{"formula": "MnPo2", "sg": "Pa-3", "xc": "r2SCAN+rVV10", "energy of formation [eV per atom]": -0.20}
{"formula": "barium strontium copper selenide (Ba3SrCu2Se4)", "sg": "I-42m", "xc": "r²SCAN", "energy of formation [eV per atom]": -1.73}
{"formula": "lithium manganese gallium telluride (Li2Mn2GaTe5)", "sg": "C2", "xc": "r²SCAN", "energy of formation [eV per atom]": -0.65}
{"formula": "CaCdVO3Te", "sg": "P2_1", "xc": "r2SCAN+rVV10", "energy of formation [eV per atom]": -2.27}
{"formula": "zirconium niobium oxide (ZrNbO4)", "sg": "C2/m", "xc": "r²SCAN", "energy of formation [eV per atom]": -3.20}
{"formula": "C40 VSi2", "sg": "P6222", "case": "no spin", "xc": "r²SCAN", "energy of formation [eV per atom]": -0.46, "experiment": "VSi2 (hexagonal, P6222): formation enthalpy = -122.2 kJ/mol (298 K)"}
{"formula": "zirconium titanium carbide (ZrTi2C)", "sg": "Pmmn", "xc": "r²SCAN", "energy of formation [eV per atom]": -0.51}
{"formula": "BPS4", "sg": "I-4", "xc": "r²SCAN", "energy of formation [eV per atom]": -0.35}
{"formula": "neodymium palladium antimonide (Nd2Pd3Sb4)", "sg": "Pnma", "xc": "r2SCAN+rVV10", "energy of formation [eV per atom]": -0.90}
{"formula": "Mn-Co-Ni compound Mn3CoNi4", "sg": "C2/m", "xc": "r²SCAN", "energy of formation [eV per atom]": -0.05}
{"formula": "technetium nickel silicide (TcNiSi2)", "sg": "P4/nmm", "xc": "r²SCAN", "energy of formation [eV per atom]": -0.47}
{"formula": "tungsten manganese cobalt boride (W2MnCoB2)", "sg": "Pmc2_1", "xc": "r²SCAN", "energy of formation [eV per atom]": -0.33}